{"compound": "CuAu-ordered InGaP2", "space_group": "P-4m2", "method": "PET-OMat-S (machine-learned potential)", "bulk modulus [GPa]": 67}
{"compound": "NaCl-type CdS", "method": "DFT (LDA)", "bulk modulus [GPa]": 92, "measured": "CdS (P63mc): bulk modulus = 61.5 GPa"}
{"compound": "Ge1 N8 Si2 Sn3", "space_group": "C2", "method": "SevenNet-l3i5 (machine-learned potential)", "bulk modulus [GPa]": 150}
{"compound": "NbCrC (niobium chromium carbide)", "space_group": "P3m1", "method": "SevenNet-l3i5 (machine-learned potential)", "bulk modulus [GPa]": 211}
{"compound": "Al3 As2 Sb1", "space_group": "I-4m2", "method": "DFT (PBEsol)", "bulk modulus [GPa]": 65}
{"compound": "Pb2CdCl6 (lead cadmium chloride)", "space_group": "P3m1", "method": "DFT (LDA)", "bulk modulus [GPa]": 24}
{"compound": "Ta2Ru2IrCo3", "space_group": "C2/m", "method": "MACE-MPA-0 (machine-learned potential)", "bulk modulus [GPa]": 265}
{"compound": "LiBeSb (lithium beryllium antimonide)", "space_group": "P63/mmc", "method": "DFT (PBE)", "bulk modulus [GPa]": 38}
{"compound": "wurtzite LiCl", "method": "PBE+D3(BJ)", "bulk modulus [GPa]": 27, "measured": "LiCl (rocksalt, Fm-3m): bulk modulus = 29.8 GPa (298 K, isothermal, from compiled compressibilities)"}
{"compound": "IrSi (iridium silicide)", "space_group": "P213", "method": "DFT (PBE)", "bulk modulus [GPa]": 247}
{"compound": "YGaN2", "space_group": "P3m1", "method": "DFT (PBE)", "bulk modulus [GPa]": 118}
{"compound": "GaSb (gallium antimonide)", "method": "MS2", "remark": "doubtful: the result may have an error that comes from the set-up or the analysis", "bulk modulus [GPa]": 41, "measured": "bulk modulus = 56.3 GPa (zincblende)"}